formula & symmetry & case & theory & remark & result \\
\hline
TiPdGe & No. 157 & - & LDA & - & mean density of states in a window of roughly ±0.4 eV centred on E_F 0.668 states/eV per atom \\
Zr2PdNiCu2Ga2 & P-4m2 & Zn substituting for Ga, 1 in 8 & r2SCAN & - & mean density of states in a window of roughly ±0.4 eV centred on E_F 0.433 states/eV per atom \\
HfZrTi4N6 & No. 156 & neutral missing titanium atom (site 3 of 4), 48-atom cell & HSE06 & - & mean density of states in a window of roughly ±0.4 eV centred on E_F 0.287 states/eV per atom \\
IrRh5Pt4 & No. 123 & gold at the rhodium position (site 1 of 3), 10% Au & r2SCAN & - & mean density of states in a window of roughly ±0.4 eV centred on E_F 1.429 states/eV per atom \\
Mg6LaSc & No. 123 & neutral missing magnesium atom (next to 2 La, 10 Mg and 2 Sc), 32-atom cell & HISS & - & mean density of states in a window of roughly ±0.4 eV centred on E_F 0.476 states/eV per atom \\
MgSnIn4S8 & No. 160 & - & WC & - & mean density of states in a window of roughly ±0.4 eV centred on E_F 0.187 states/eV per atom \\
Ru6CoAg & No. 123 & neutral silver on the cobalt site, 32-atom cell & HSE06 & - & mean density of states in a window of roughly ±0.4 eV centred on E_F 0.894 states/eV per atom \\
ordered Sr1.5Ca0.5Zn & No. 123 & - & PBEsol & - & mean density of states in a window of roughly ±0.4 eV centred on E_F 0.875 states/eV per atom \\
LaSnSe & No. 129 & neutral selenium on the tin site, 24-atom cell & rev-vdW-DF2 & - & mean density of states in a window of roughly ±0.4 eV centred on E_F 0.484 states/eV per atom \\
orthorhombic platinum monosilicide & No. 62 & tin at the platinum position, 1 in 16 & HSE06 & - & mean density of states in a window of roughly ±0.4 eV centred on E_F 0.228 states/eV per atom \\
La3Cu4Zn7 & No. 12 & - & r2SCAN+SOC & - & mean density of states in a window of roughly ±0.4 eV centred on E_F 0.519 states/eV per atom \\
Hf5ZrRu6 & No. 65 & neutral ruthenium on the hafnium site (site 2 of 3), 36-atom cell & HSE06 & doubtful: the run may have ended in a false, metastable or unconverged electronic or spin state & mean density of states in a window of roughly ±0.4 eV centred on E_F 0.259 states/eV per atom \\
Hf3ZrO & No. 221 & nitrogen at the oxygen position, 25% N & HSE06 & - & mean density of states in a window of roughly ±0.4 eV centred on E_F 0.572 states/eV per atom \\
Ta4Pt & No. 87 & palladium at the platinum position, 1 in 5 & HSE06 & - & mean density of states in a window of roughly ±0.4 eV centred on E_F 0.595 states/eV per atom \\
Au2GaSn2 & Cmc21 & - & HSE06 & - & mean density of states in a window of roughly ±0.4 eV centred on E_F 0.233 states/eV per atom \\
Y3Ir2NiAl3 & P31m & - & vdW-DF-cx & - & mean density of states in a window of roughly ±0.4 eV centred on E_F 0.630 states/eV per atom \\
6R-CaSi2 & R-3m & neutral H interstitial, 24-atom cell & SCAN+rVV10 & doubtful & mean density of states in a window of roughly ±0.4 eV centred on E_F 0.228 states/eV per atom \\
Y3PBi2 & No. 164 & neutral missing yttrium atom (next to 3 Bi and 3 P), 24-atom cell & rMS-RPBEl & - & mean density of states in a window of roughly ±0.4 eV centred on E_F 0.355 states/eV per atom \\
Au2Sn3 & No. 167 & cadmium at the gold position, 1 in 12 & r2SCAN & - & mean density of states in a window of roughly ±0.4 eV centred on E_F 0.417 states/eV per atom \\
Nb10Si6C & No. 162 & - & TASK & - & mean density of states in a window of roughly ±0.4 eV centred on E_F 0.424 states/eV per atom \\
CrS2 (chromium disulfide) & No. 205 & chlorine at the sulfur position, 6.25% Cl & PBEsol & - & mean density of states in a window of roughly ±0.4 eV centred on E_F 0.353 states/eV per atom; spin polarisation of the electronic states near the Fermi level -50.73 %; M_tot per cell 16.91 μ_B; largest on-site spin moment 2.233 μ_B \\
Mg3Hf2 & No. 166 & tungsten at the hafnium position, 1 in 14 & LDA & - & mean density of states in a window of roughly ±0.4 eV centred on E_F 0.699 states/eV per atom \\
Fe3PtPdNi11 & Pmm2 & - & r2SCAN & - & mean density of states in a window of roughly ±0.4 eV centred on E_F 0.787 states/eV per atom; spin polarisation of the electronic states near the Fermi level -65.02 %; largest on-site spin moment 3.267 μ_B \\
TiNbZnSn & No. 47 & - & HSE12s & - & mean density of states in a window of roughly ±0.4 eV centred on E_F 0.389 states/eV per atom \\